DFT results

3C-SiC [F-43m]
functional: PBE+D3(BJ)
total energy with respect to the R3m structure: 0.35 meV atom⁻¹